* TiSiC2 (space group R3m): r2SCAN meta-GGA me* 0.71 m₀
* RbKMg2F6 (space group P4/mmm): DFT (PBEsol) D_calc 3.649 g/cc, average distance from each atom to its closest neighbor 2.173 angstrom, lattice parameter a 4.028 angstrom, unit cell dimension c 8.055 angstrom, mean bond length between the Mg site and its 6 nearest neighbours 2.014 angstrom
* CdTe (cadmium telluride), -1% uniaxial strain parallel to [111]: DFT (PBE) E(ε) − E(0) 0.529 meV/atom, applied uniaxial stress (σ > 0 for tension) -0.463 GPa
* Co2Ge (space group Pnma), -0.75% uniaxial strain along [100]: DFT (PBE) D(E) averaged from about 0.4 eV below to about 0.4 eV above EF 1.018 states/eV per atom, spin polarization around the Fermi energy -29.04 %, largest atomic spin magnetic moment 0.772 Bohr magnetons, E(ε) − E(0) 0.475 meV/atom, applied uniaxial stress (σ > 0 for tension) -1.651 GPa
* TaRuCN (space group P4/mmm): DFT (PBE) D(E) averaged from about 0.2 eV below to about 0.2 eV above EF 0.682 states/eV per atom, avg. Fermi velocity vF 3.882 10⁵ m/s
* cubic perovskite cesium calcium fluoride (space group Pm-3m), biaxially strained by +2% in the (001) plane, cell otherwise fixed: DFT (PBEsol) E(ε) − E(0) 5.324 meV/atom, half-trace of the in-plane stress tensor (compression negative) 2.369 GPa
* copper scandium gallium oxide Cu2ScGaO4 (space group P-3m1): DFT (PBE) arithmetic mean of the Voigt and Reuss shear moduli 48.68 GPa, modulus of elasticity (Hill average) 130.7 GPa, C11 198.5 GPa, C12 73.37 GPa, C13 93.43 GPa
* Cu3Se2Te (space group P3m1): DFT (PBEsol) D(E) averaged from about 0.4 eV below to about 0.4 eV above EF 0.345 states/eV per atom
* greenockite (cadmium sulfide): GW (G₀W₀@PBE) calculated Eg 2.11 eV; vs measured: band gap = 2.42 eV (bulk)
* tantalum tungsten molybdenum arsenide TaWMo3As5 (space group P3m1): DFT-LDA V/N 15.9 Å3/atom
* strontium nickel gold germanide SrNi2AuGe (space group P4/nmm): DFT (PBE) calculated gap between occupied and unoccupied bands at the sampled k-points (may overestimate the band gap, reported as 0 below 0.1 eV) 0.00 eV
* Au (space group Fm-3m): revTPSS compression modulus 176 GPa; vs measured: bulk modulus = 173 GPa (fcc, 293 K, adiabatic, from elastic moduli)
* Y2Mn2O7 (space group Fd-3m), -2.25% uniaxial strain along [001]: r2SCAN meta-GGA calculated Eg 1.52 eV
* strontium hafnium zirconium oxide Sr2HfZrO6 (space group Fm-3m): r2SCANh calculated lowest direct bandgap 4.949 eV
* CaSc2Si2 (space group P4mm): PET-OMAD-S (machine-learned potential) compression modulus 38 GPa
* Pb3Se2Te (space group P-3m1), biaxially strained by +0.75% in the (0001) plane: DFT (PBEsol) calculated lowest direct bandgap 0.344 eV
* CuMg intermetallic (space group Pm-3m), [001]–[110] shear strain: +0.75%: PET-OMat-S (machine-learned potential) E(ε) − E(0) 0.162 meV/atom, shear stress 0.445 GPa
* cubic lead titanate: optB86b-vdW formation energy per atom -2.55 eV per atom; vs measured: PbTiO3 (macedonite, P4mm): formation enthalpy = -1198.7 kJ/mol (298.15 K)
* Ir2Se3 (space group Pbcn), -1.5% biaxial strain in the (001) plane: SevenNet-0 (machine-learned potential) V/N 18.4 Å3/atom
* VFeBi (space group F-43m): DFT (PBEsol) (remark: without LO-TO splitting) highest optical phonon frequency at Γ 256 cm⁻¹
* Ga5AlAs6 (space group P3m1), +2.4% biaxial strain in the (0001) plane: DFT (PBEsol) calculated Eg 0.15 eV
* barium strontium titanium oxide Ba2SrTi3O9 (space group Amm2), biaxially strained by -1% in the (001) plane: DFT (PBE) me* 0.61 m₀
* TaMo2 (space group P-3m1): DFT (PBEsol) formation energy per atom -0.11 eV per atom
* mercury barium cobalt oxide HgBa2CoO4 (space group P4/mmm): DFT (PBEsol) net magnetization 0.22 μB per atom
* beta-tin silicon: WC D(E) averaged from about 0.2 eV below to about 0.2 eV above EF 0.354 states/eV per atom, avg. Fermi velocity vF 12.68 10⁵ m/s
* NbFeCo3Cu3 intermetallic (space group P-4m2): MACE-MPA-0 (machine-learned potential) lowest optical phonon frequency at Γ (imaginary shown as negative) 114.8 cm⁻¹
* Pb2Mg2S3Se (space group P3m1): PET-OMat-S (machine-learned potential) formation energy per atom -0.85 eV per atom
* Cu2In2S3Se (space group C2): DFT (PBE) lowest optical phonon frequency at Γ (imaginary shown as negative) 73.03 cm⁻¹
* barium cadmium phosphide BaCd2P2 (space group P-3m1): DFT (PBE) arithmetic mean of the Voigt and Reuss shear moduli 32.16 GPa, modulus of elasticity (Hill average) 79.75 GPa, C11 99.80 GPa, C12 27.69 GPa, C13 28.77 GPa
* SnHfSi2O8 (space group Pmmm): r2SCAN+rVV10 me* 0.51 m₀
* Sn5Ge4Si (space group Cm): revTPSS D(E) averaged from about 0.2 eV below to about 0.2 eV above EF 0.065 states/eV per atom
* tungsten molybdenum sulfide WMo3S8 (space group Pmm2), biaxially strained by +1% in the (010) plane: DFT-LDA mh* (harmonic average over directions) 0.709 m₀